r2SCAN molecular dynamics predicts that the recoil ejection of HfF3 from the surface of rearranged form of bare monoclinic HfO2(001), then modified (O replaced by 2 F: 2.8 per nm²) (kick along the outward normal to the group HfF3 as a whole with ligands that it shared with its neighbours, which has 4 Hf-O and 3 F-Hf bonds to the surface and whose Hf lies 1.60 Å below the highest atom, 1.06 nm² cell at 0 K, one trajectory after a recoil of 30.52 eV) has a z(92.49 fs) − z(0) for HfF$_{3}$ of 3.55 Å, a z(109.76 fs) − z(0) for HfF$_{3}$ of 4.04 Å, a z(129.3 fs) − z(0) for HfF$_{3}$ of 4.55 Å, a z(148.64 fs) − z(0) for HfF$_{3}$ of 5.02 Å, a z(173.13 fs) − z(0) for HfF$_{3}$ of 5.55 Å and a z(197.13 fs) − z(0) for HfF$_{3}$ of 6.01 Å.